Calculated properties

r2SCAN+rVV10 predicts that InTaS2 [P6_3/mmc] has a mean atomic volume of 20.1 A^3/atom. r2SCAN+U predicts that ZnVO3 [Cmcm] has a mean atomic volume of 13.9 A^3/atom. DFT-r2SCAN gives BaRuO4 [P2_1] a mean atomic volume of 15.7 A^3/atom. DFT-PBE predicts that Ca5Ge3H [I4/mcm] has a mean atomic volume of 24.2 A^3/atom. DFT-r2SCAN gives Sm2CoCrO6 [P2_1/m] a mean atomic volume of 10.9 A^3/atom. r2SCAN+rVV10 predicts that KCuI2 [C2/m] has a mean atomic volume of 37.1 A^3/atom. DFT-PBE gives Tm2Ir5B2 [R-3m] a mean atomic volume of 15.0 A^3/atom. PBE+U gives Li2MnCrO4 [C2/c] a mean atomic volume of 9.3 A^3/atom.